Calculated properties

* Be2TeSe in Pna21, Sb on Te's site: the study of a defect in HSE06 (in r²SCAN+rVV10's lattice, along one configuration coordinate) full width at half-maximum W of the defect-related photoluminescence band at 300 K from HSE06 0.36 eV, Huang-Rhys factor of the defect (HSE06) 6.7